Computed values

DFT-HSE06 gives N_O point defect close to the interface of amorphous HfO₂ on amorphous InGa₃Zn₂O₈ (site with 3 Hf and 1 Zn neighbors in amorphous HfO₂, 1.9 Å away from interface 1) (remark: one site in one model; includes a wider rearrangement of the stack; not converged with the cell's size; this method missed its lab check) a thermodynamic charge-state transition energy (+5/+4) measured from the valence band top of amorphous InGa₃Zn₂O₈ of 1.96 eV, an E_C − E_t (+5/+4, a-InGa₃Zn₂O₈) of 0.90 eV, a thermodynamic charge-state transition energy (+5/+4) measured from the valence band top of amorphous HfO₂ of 1.41 eV, an E_C − E_t (+5/+4, a-HfO₂) of 4.15 eV, a thermodynamic charge-state transition energy (+4/-1) measured from the valence band top of amorphous InGa₃Zn₂O₈ of 2.79 eV and an E_C − E_t (+4/-1, a-InGa₃Zn₂O₈) of 0.07 eV.